Simulation summary

compound & space group & system & method & remark & result \\
\hline
Rb2AgVSe4(100) & Fddd, orthorhombic & 7.4-Å-thick slab & HISS & - & maximum local spin moment 2.399 μB \\
TiCu3O4 & P2/m, monoclinic & neutral vacancy on the copper sublattice (site 3 of 3), 32-atom host supercell, chemical potentials taken from the elemental phases & r²SCAN+D3(BJ) & doubtful: it includes the strain energy of another functional's geometry & E_f 1.12 eV \\
Ga3Al2N2P3(010) & Cm, monoclinic & 5.3-Å-thick slab & HISS & - & calculated minimum direct band gap 1.955 eV \\
TlLaCu2Cl6 & R-3, rhombohedral & - & HSE06+BSE & doubtful & lowest direct exciton binding energy 1.201 eV; first bright exciton energy E_X 3.207 eV; strong-absorption onset (α = 10 μm⁻¹) 3.182 eV; reflectivity R(λ = 589 nm) 10.08 %; refractive index n (λ = 589 nm) 1.930 \\